DFT results

compound  case  method  remark  work function change upon coating (vacuum level shift, no band bending) [eV]
hydroxylated wurtzite ZnO(0001), with 5.6 bridging OH per nm²  ordered monolayer of the aminosilane C16H37NSi (O-H* + R-SiMe2(NMe2) → O-SiMe2R* + HNMe2, R = dodecyl), 2.22 molecules per nm², 2 per cell  rev-vdW-DF2  this kind of calculation missed its lab check; the polar slab has an unscreened field; such changes were mostly too negative  0.64